First-principles data

Rh(111) (clean surface), C atom (bonded to 3 F, and to Rh of the surface) of intact adsorbed CF3, coverage 1.01 × 10¹⁴ cm⁻²
functional: PBEsol ΔSCF on r²SCAN+rVV10 geometries
remark: its lab check passed, but had no case like this
core-level C 1s binding energy (from the Fermi level, calibrated to one measured line): 289.17 eV